First-principles data

Task: estimate the SevenNet-l3i5 (machine-learned potential) result for monoclinic Cs2PbS4Zn2 (space group C2/m).
Answer: E_form -0.91 eV atom⁻¹